Simulation summary

* NbP [Fm-3m, #225]: PET-MAD-S 1.6 (machine-learned potential) E_form -0.6 eV/atom
* WSeTe [P63mc]: MACE-MPA-0+D3(BJ) (machine-learned potential) E_form -0.3 eV/atom
* HfZr2TiO8 [Pmm2]: SevenNet-l3i5 (machine-learned potential) E_form -3.2 eV/atom
* Cs2Cd2Br3F3 [R-3m, #166]: DFT-LDA E_form -2.0 eV/atom
* K2ZnVO4 [Cmc21, #36]: PBE+U E_form -2.1 eV/atom
* LaYSc2O6 [P4/mmm, #123]: RPBE (remark: doubtful: it includes the strain energy of another functional's geometry) E_form -3.1 eV/atom
* PbRuPAs [P3m1, #156]: DFT (PBEsol) E_form 0.1 eV/atom
* MoSiC2 [P-4m2]: DFT-LDA E_form 0.4 eV/atom
* TaSiC2 [P-4m2, #115]: DFT (PBE) E_form 0.2 eV/atom
* Al5PAs4 [I-4, #82]: MACE-MPA-0 (machine-learned potential) E_form -0.5 eV/atom
* YScGaN3 [P3m1, #156]: AM05 E_form -1.4 eV/atom
* In3GaAs4 [P-43m, #215]: DFT (PBE) E_form -0.3 eV/atom